Simulation summary

compound	space group	functional	E<sub>form</sub> [eV/atom]
monoclinic Cd<sub>2</sub>Pb<sub>3</sub>Te<sub>5</sub>	#12	PET-OMAD-S (machine-learned potential)	-0.33
trigonal ordered Mg<sub>0.5</sub>Zn<sub>0.5</sub>Te	#156	PET-MAD-S 1.6 (machine-learned potential)	-0.82